At the HSE level, Y incorporated on the La sublattice (Y<sub>La</sub>) in hexagonal La<sub>2</sub>O<sub>3</sub> (#164) (charge -1, spin 1/2, about Cs symmetry, nucleus: La with 7 O at 2.31 to 2.76 Å, 3.95 Å from the atom with the most spin, mean of 2 alike) (remark: hardly checked against measurements for such a metal; the defect's images may have set the spin's place; the orbital term is left out, and may be large; the isotropic part lacks core polarization) shows a ¹³⁹La isotropic hyperfine coupling constant of 15.6 MHz and a lanthanum-139 axial hyperfine parameter b (with A∥ = a + 2b) of 0.32 MHz.